Simulation summary

r2SCAN+U+rVV10 shifted to the HSE06 gap run on MnTl2RbBr6 [P1] finished: calculated onset above band gap = 0.11 eV, onset of direct absorption at 10 per μm = 1.86 eV, direct absorption at 589 nm = 12 per μm, efficiency of an ideal solar cell 0.5 μm thick by direct absorption = 24.7 %
r2SCAN+rVV10 shifted to the HSE06 gap run on AuK3Cs2P2 [P63/mmc] finished: calculated onset above band gap = 0.48 eV, onset of direct absorption at 10 per μm = 1.76 eV, direct absorption at 589 nm = 25 per μm, efficiency of an ideal solar cell 0.5 μm thick by direct absorption = 20.6 %
r2SCAN shifted to the HSE06 gap with spin–orbit coupling run on BiCuPtS3 [P212121] finished: calculated onset above band gap = 0.07 eV, onset of direct absorption at 10 per μm = 1.41 eV, direct absorption at 589 nm = 38 per μm, efficiency of an ideal solar cell 0.5 μm thick by direct absorption = 30.5 %
r2SCAN+rVV10 shifted to the HSE06 gap run on AlPSe3S [P1] finished: calculated onset above band gap = 0.72 eV, onset of direct absorption at 10 per μm = 3.64 eV, direct absorption at 589 nm = 0.00 per μm, efficiency of an ideal solar cell 0.5 μm thick by direct absorption = 3.8 %
r2SCAN+rVV10 shifted to the HSE06 gap run on CeTlNaCl6 [P-31c] finished: calculated onset above band gap = 0.20 eV, onset of direct absorption at 10 per μm = 2.56 eV, direct absorption at 589 nm = 0.021 per μm, efficiency of an ideal solar cell 0.5 μm thick by direct absorption = 14.8 %
r2SCAN+U shifted to the HSE06 gap run on W3VK2O12 [C2/m] finished: calculated onset above band gap = 0.13 eV, onset of direct absorption at 10 per μm = 4.02 eV, direct absorption at 589 nm = 0.00 per μm, efficiency of an ideal solar cell 0.5 μm thick by direct absorption = 5.4 %
r2SCAN+U+rVV10 shifted to the HSE06 gap run on MoNa3Br7 [Cm] finished: calculated onset above band gap = 0.01 eV, onset of direct absorption at 10 per μm = 1.84 eV, direct absorption at 589 nm = 3.5 per μm, efficiency of an ideal solar cell 0.5 μm thick by direct absorption = 31.1 %
r2SCAN shifted to the HSE06 gap run on BeSe [P63/mmc] finished: calculated onset above band gap = 2.61 eV, onset of direct absorption at 10 per μm = 3.72 eV, direct absorption at 589 nm = 0.00 per μm, efficiency of an ideal solar cell 0.5 μm thick by direct absorption = 0.1 %
r2SCAN shifted to the HSE06 gap with spin–orbit coupling run on Pb3GeSe4 [R3m] finished: calculated onset above band gap = 0.09 eV, onset of direct absorption at 10 per μm = 1.28 eV, direct absorption at 589 nm = 35 per μm, efficiency of an ideal solar cell 0.5 μm thick by direct absorption = 10.4 %
r2SCAN+U+rVV10 shifted to the HSE06 gap run on CrTlGeCl6 [P312] finished: calculated onset above band gap = 0.11 eV, onset of direct absorption at 10 per μm = 3.67 eV, direct absorption at 589 nm = 0.00 per μm, efficiency of an ideal solar cell 0.5 μm thick by direct absorption = 6.0 %
r2SCAN shifted to the HSE06 gap run on Sn2Ru3Ta2 [R3m] finished: calculated onset above band gap = 0.66 eV, onset of direct absorption at 10 per μm = 1.80 eV, direct absorption at 589 nm = 42 per μm, efficiency of an ideal solar cell 0.5 μm thick by direct absorption = 14.7 %
r2SCAN shifted to the HSE06 gap run on Ca9B2C4Cl8 [Cmcm] finished: calculated onset above band gap = 0.25 eV, onset of direct absorption at 10 per μm = 2.86 eV, direct absorption at 589 nm = 0.00 per μm, efficiency of an ideal solar cell 0.5 μm thick by direct absorption = 12.6 %